First-principles data

Within PBEsol, a 2D sheet of NiClI (under an in-plane biaxial strain of +1.2%) is found to have a mean normal membrane stress (tension positive) of 0.615 N/m.